Pca2_1 HfO2 (011) slab in vacuum (8 cation layers), P ∥ c, 1 HF(ads) per face, 37 Å² cell by one-shot HSE06 on r²SCAN+rVV10 orbitals and geometries (remark: not checked against measurements; includes the effect of the field from its faces' net charge; the bare film is only metastable; it may have no barrier to the lower form; only metastable) => total-energy change on adsorption per HF added to the pristine slab (negative if stabilizing) -2.477 eV
free-standing Hf0.5Zr0.5O2 slab (parent phase: antipolar orthorhombic Pbca, orientation: (010), cation layers: 6), hkl for a 10.0 × 5.2 × 5.1 Å cell, Hf/Zr planes alternating, 2 × (O → 2 F) per face per 51 Å² by one-shot HSE06 on r²SCAN+rVV10 orbitals and geometries (remark: not checked against measurements; the bare film is only metastable) => ΔE per O → 2 F exchange vs. the bare slab (HF in, H2O out, negative if favorable) -2.789 eV, change in ionization potential relative to the bare film (from the bulk VBM, averaged over both surfaces) -0.33 eV
Pca2_1 ZrO2 (101) slab in vacuum (4 cation layers), polar axis along c, 3 H2O adsorbed on each surface and 1 H⁺ transferred from the positive to the negative surface per 37 Å² cell by PBEsol on r²SCAN+rVV10 geometries (remark: not checked against measurements; the bare film is only metastable) => H2O adsorption energy per cell relative to the bare film (negative = favorable) -8.371 eV